Computed values

gas-phase reaction Sn(NMe2)3(OiPr) → Sn(NMe2)3 + OiPr
functional: a collision-limit estimate on CCSD(T)//PBE0-D3(BJ)
remark: not checked against measurements
upper bound on log10(k∞/s⁻¹) at 200 °C: -16.0
upper bound on log10(k∞/s⁻¹) at 300 °C: -9.7
upper bound on log10(k∞/s⁻¹) at 400 °C: -5.2

gas-phase reaction AuMe(py) → AuMe + pyridine, py: pyridine
functional: a collision-limit estimate on ωB97M(2)//PBE0-D3(BJ)
remark: not checked against measurements
upper bound on log10(k∞/s⁻¹) at 200 °C: 1.8
upper bound on log10(k∞/s⁻¹) at 300 °C: 4.6
upper bound on log10(k∞/s⁻¹) at 400 °C: 6.5

gas-phase reaction Mo(C6H6)(CO)3 → Mo(CO)3 + C6H6
functional: a collision-limit estimate on CCSD(T)//PBE0-D3(BJ)
remark: not checked against measurements
upper bound on log10(k∞/s⁻¹) at 200 °C: -11.9
upper bound on log10(k∞/s⁻¹) at 300 °C: -6.6
upper bound on log10(k∞/s⁻¹) at 400 °C: -2.9

gas-phase reaction PbMe2 → PbMe + Me
functional: a collision-limit estimate on r2SCAN-D4//PBE0-D3(BJ)
remark: not checked against measurements; spin-orbit coupling is treated only roughly
upper bound on log10(k∞/s⁻¹) at 200 °C: -0.8
upper bound on log10(k∞/s⁻¹) at 300 °C: 2.3
upper bound on log10(k∞/s⁻¹) at 400 °C: 4.5